stannite-type CdCu$_2$SiTe$_4$, neutral tellurium vacancy defect
functional: DFT (r2SCAN)
M$_{tot}$(with vacancy) − M$_{tot}$(pristine): 0.00 Bohr magnetons

BeLiN in P2$_1$/c, neutral nitrogen vacancy defect
functional: DFT (r2SCAN)
M$_{tot}$(with vacancy) − M$_{tot}$(pristine): 1 Bohr magnetons

Al$_2$Zr$_3$N in P4$_1$32, neutral nitrogen vacancy defect
functional: DFT (r2SCAN)
M$_{tot}$(with vacancy) − M$_{tot}$(pristine): -0.16 Bohr magnetons

Sn$_2$Sr$_3$O$_7$ in Cmcm, neutral oxygen vacancy defect
functional: DFT (r2SCAN)
M$_{tot}$(with vacancy) − M$_{tot}$(pristine): 0.00 Bohr magnetons

MgAg$_2$GeO$_4$ in Pc, neutral germanium vacancy defect
functional: DFT (r2SCAN)
M$_{tot}$(with vacancy) − M$_{tot}$(pristine): 0.00 Bohr magnetons

double perovskite CaBa$_2$TeO$_6$, neutral oxygen vacancy defect
functional: DFT (r2SCAN)
M$_{tot}$(with vacancy) − M$_{tot}$(pristine): 0.00 Bohr magnetons

triclinic Mo$_2$Ag$_2$O$_7$, neutral oxygen vacancy defect
functional: DFT (r2SCAN)
M$_{tot}$(with vacancy) − M$_{tot}$(pristine): 0.00 Bohr magnetons

Al$_3$Zr$_2$C$_4$ in P6$_3$/mmc, neutral carbon vacancy defect
functional: DFT (r2SCAN)
M$_{tot}$(with vacancy) − M$_{tot}$(pristine): 0.00 Bohr magnetons

Mn$_3$Sr$_8$N$_8$ in C2/m, neutral nitrogen vacancy defect
functional: DFT (r2SCAN)
M$_{tot}$(with vacancy) − M$_{tot}$(pristine): -0.88 Bohr magnetons

Ta$_3$TiC$_4$ in Pm-3m, neutral carbon vacancy defect
functional: DFT (r2SCAN)
M$_{tot}$(with vacancy) − M$_{tot}$(pristine): 0.00 Bohr magnetons

In$_{11}$Cu$_9$Se$_{20}$ in I-4, neutral indium vacancy defect
functional: DFT (r2SCAN)
M$_{tot}$(with vacancy) − M$_{tot}$(pristine): 0.00 Bohr magnetons

Ni$_2$Ge$_3$O$_8$ in C2/m, neutral oxygen vacancy defect
functional: DFT (r2SCAN)
M$_{tot}$(with vacancy) − M$_{tot}$(pristine): 0.00 Bohr magnetons

PtBiS in P2$_1$3, neutral platinum vacancy defect
functional: DFT (r2SCAN)
M$_{tot}$(with vacancy) − M$_{tot}$(pristine): 0.00 Bohr magnetons

PtSnSb in P2/m, neutral Sb vacancy
functional: DFT (r2SCAN)
M$_{tot}$(with vacancy) − M$_{tot}$(pristine): 0.00 Bohr magnetons

Pd5Ga3 in Pbam, neutral Pd vacancy
functional: DFT (r2SCAN)
M$_{tot}$(with vacancy) − M$_{tot}$(pristine): 0.00 Bohr magnetons

GeSe$_2$ in Fdd2, neutral germanium vacancy defect
functional: r2SCAN+rVV10
M$_{tot}$(with vacancy) − M$_{tot}$(pristine): 0.00 Bohr magnetons

HfCuNaSe$_3$ in Pnma, neutral selenium vacancy defect
functional: r2SCAN+rVV10
M$_{tot}$(with vacancy) − M$_{tot}$(pristine): 0.00 Bohr magnetons

Sr3CaHf4O12 in Pm, neutral O vacancy
functional: DFT (r2SCAN)
M$_{tot}$(with vacancy) − M$_{tot}$(pristine): 0.00 Bohr magnetons

Bi$_3$SbSe$_6$ in P2$_1$/m, neutral selenium vacancy defect
functional: r2SCAN+rVV10
M$_{tot}$(with vacancy) − M$_{tot}$(pristine): 0.00 Bohr magnetons

half-Heusler PdMgSb, neutral antimony vacancy defect
functional: DFT (r2SCAN)
M$_{tot}$(with vacancy) − M$_{tot}$(pristine): 0.00 Bohr magnetons

Zr$_2$Y$_2$N$_3$ in C2/m, neutral nitrogen vacancy defect
functional: DFT (r2SCAN)
M$_{tot}$(with vacancy) − M$_{tot}$(pristine): 0.00 Bohr magnetons

WLa$_2$N$_3$ in C2/m, neutral nitrogen vacancy defect
functional: DFT (r2SCAN)
M$_{tot}$(with vacancy) − M$_{tot}$(pristine): 0.93 Bohr magnetons

FeNa$_2$KO$_3$ in Pnma, neutral oxygen vacancy defect
functional: r2SCAN+U
M$_{tot}$(with vacancy) − M$_{tot}$(pristine): 0.00 Bohr magnetons

ScRbS$_2$ in P6$_3$/mmc, neutral sulfur vacancy defect
functional: DFT (r2SCAN)
M$_{tot}$(with vacancy) − M$_{tot}$(pristine): 0.85 Bohr magnetons

Cu$_2$YO$_4$ in C2/c, neutral oxygen vacancy defect
functional: DFT (r2SCAN)
M$_{tot}$(with vacancy) − M$_{tot}$(pristine): 0.00 Bohr magnetons

Tl3GeTe3 in P-1, neutral Tl vacancy
functional: r2SCAN+rVV10
M$_{tot}$(with vacancy) − M$_{tot}$(pristine): 0.00 Bohr magnetons

ordered CdTe$_{0.25}$Se$_{0.75}$ in P-43m, neutral tellurium vacancy defect
functional: r2SCAN+rVV10
M$_{tot}$(with vacancy) − M$_{tot}$(pristine): 0.00 Bohr magnetons

Ca$_3$SbN in Pm-3m, neutral nitrogen vacancy defect
functional: DFT (r2SCAN)
M$_{tot}$(with vacancy) − M$_{tot}$(pristine): 0.00 Bohr magnetons

Ga$_3$Co$_2$Mn in P4/mmm, neutral manganese vacancy defect
functional: DFT (r2SCAN)
M$_{tot}$(with vacancy) − M$_{tot}$(pristine): 2.27 Bohr magnetons

NdTlS$_2$ in R-3m, neutral sulfur vacancy defect
functional: r2SCAN+rVV10
remark: 4f moments left out
M$_{tot}$(with vacancy) − M$_{tot}$(pristine): 0.00 Bohr magnetons

1T-ZrSe$_2$, neutral zirconium vacancy defect
functional: r2SCAN+rVV10
M$_{tot}$(with vacancy) − M$_{tot}$(pristine): 0.00 Bohr magnetons

ZnTi$_2$N in Cmcm, neutral nitrogen vacancy defect
functional: DFT (r2SCAN)
M$_{tot}$(with vacancy) − M$_{tot}$(pristine): 0.89 Bohr magnetons